La2HfSe5 (Pnma), (100) surface plane, top layer Se, then Se and 2 La, from the bulk band edges | r2SCAN meta-GGA | electron affinity 3.4 eV
barite-type PbSO4, (210) surface plane, top layer O, then O and PbSO2, from the bulk band edges | r2SCAN meta-GGA | electron affinity 3.1 eV
MgCdSi2P4 (I-4), (110) surface plane, top layer P, then CdSi, from the bulk band edges | r2SCAN meta-GGA | electron affinity 4.1 eV
C14H28CoN2O12 (P-1), (011) surface, ending in HO2 over H, from the bulk band edges | r²SCAN+U+rVV10 | electron affinity 3.8 eV
YAl7N8 (Cm), (021) surface plane, top layer YAl3N4, then N, from the bulk band edges | r2SCAN meta-GGA | electron affinity 0.5 eV
mullite-type YMn2O5, (100) surface plane, top layer 2 O, then Y, from the bulk band edges | r²SCAN+U | electron affinity 3.9 eV
Al2TiO5 (Cmc21), (110) surface plane, top layer 2 O, then O, from the bulk band edges | HSE06 hybrid DFT | electron affinity 3.0 eV
HgCdO2 (R-3m), (01-12) surface plane, top layer O, then HgCd, from the bulk band edges | r2SCAN meta-GGA | electron affinity 4.7 eV
Ba4Zr3TiO12 (P4/mmm), (101) surface plane, top layer a half layer of BaO, then ZrO2, BaO and ZrO2, from the bulk band edges | HSE06 hybrid DFT | electron affinity 2.0 eV
tilasite (CaMg(AsO4)F), (100) surface plane, top layer O, then O and CaMgAsF, from the bulk band edges | HSE06 hybrid DFT | electron affinity 2.4 eV
HfSe2S (P21/m), (001) surface plane, top layer 2 Se, then Hf, from the bulk band edges | HSE06 hybrid DFT | electron affinity 5.0 eV
UO2(SeO3) (P21/m), (001) surface plane, top layer Se, then 2 O, from the bulk band edges | r²SCAN+rVV10 | electron affinity 4.9 eV
Ir4Ge5 (P-4c2), (104) surface plane, top layer Ge, then Ge and Ge, from the bulk band edges | r2SCAN meta-GGA | electron affinity 4.5 eV
Ba3Mo2O7 (I4/mmm), (001) surface plane, top layer O, then Ba, from the bulk band edges | HSE06 hybrid DFT | electron affinity 0.4 eV
Cs2KTiF6 (Immm), (011) surface plane, top layer a half layer of K, then Cs, from the bulk band edges | HSE06 hybrid DFT (remark: The ionisation energy lies outside the usual range, so it may be wrong) | electron affinity -0.9 eV
Sr5Cu2O8 (I4/mmm), (110) surface plane, top layer a half layer of Sr, then 4 O, from the bulk band edges | HSE06 hybrid DFT (remark: The ionisation energy lies outside the usual range, so it may be wrong) | electron affinity -0.5 eV